Calculated properties

Zn4In2O7 (space group P63/mmc, no. 194) was studied in r2SCAN+rVV10, where its net magnetic moment equals 0.00 μB/atom.
Within r2SCAN, the (221) surface of LiCu3 (space group Pm-3m) is found to have a work function of 3.85 eV.
Within HSE06, SrMnSbO6 (space group P312, no. 149) is found to have a calculated band gap of 0.96 eV.
Within r2SCAN, Zr5Ga3 (space group P63/mcm, no. 193) is found to have a net magnetic moment of 0.15 μB/atom.